Calculations on GaAlZnSe2Te2 in C2 with HSE06 (remark: doubtful: it includes the strain energy of another functional's geometry) yield an energy of formation of -0.69 eV/atom.
With GGA-PBEsol, we obtain for D022 zirconium trialuminide in I4/mmm an elastic Debye temperature of 582.5 K.
Calculations on BiZr2Y2Sb in Cmmm with SevenNet-0 (machine-learned potential) yield a highest zone-centre vibration of the computed cell of 154.9 cm⁻¹ and an energy relative to the Cmcm order of -3.218 meV/atom.
Calculations on BaSrSc4O8 in P-31m with SevenNet-l3i5 (machine-learned potential) (remark: without LO-TO splitting) yield a top optical phonon of 778 cm-1.
Calculations on AlCd2 in Immm with SevenNet-l3i5 (machine-learned potential) (remark: doubtful: it relaxed to a cell whose proportions differ from the given one's by over 8%) yield a highest zone-centre vibration of the computed cell of 166.2 cm⁻¹.
With r²SCAN, we obtain for Ag5Lu in C2/m an elastic Debye temperature of 202.4 K.
With TPSS, we obtain for ZnCd3S2Te2 in R3m (-0.5% equibiaxial strain in (0001)) a theoretical band gap of 0.28 eV.
Calculations on AlNb2C MAX phase in P63/mmc (+3.6% strain applied along the [11-20] axis) with r²SCAN yield a volume of 14.8 Å³/atom.
Calculations on GaFe5V4 in P4/mmm with GGA-PBEsol yield a lattice constant a of 2.840 Å, a lattice constant c of 14.14 Å, a density of 8.046 g/cm³ and a mean distance to the nearest neighbour of 2.440 Å.
Calculations on Ta2PtTe6 in P-1 with vdW-DF (remark: doubtful: it includes the strain energy of another functional's geometry) yield an energy of formation of -0.21 eV/atom.
With HSE06, we obtain for Fe4LaCaGe4 in P4/mmm an energy of formation of -0.39 eV/atom.
Calculations on Nb2LiKO6 in Amm2 with GGA-PBEsol yield an energy of formation of -2.61 eV/atom.
Calculations on TiAg2Se3 in Cmc21 with HSE06 yield a theoretical band gap of 0.93 eV.
Calculations on Cu4Ti3Co in P4mm (lattice fixed to that of CoNi3Cu4) with r²SCAN yield a theoretical band gap of 0.00 eV.
Calculations on NiMnGe in P63/mmc (moments aligned ↑↑↓↓) with HSE06 (remark: doubtful) yield an energy relative to the parallel start of 4.536 meV per Mn atom.
Calculations on ZnZr6Sb2 in P-62m with GGA-PBEsol yield an energy of formation of -0.58 eV/atom.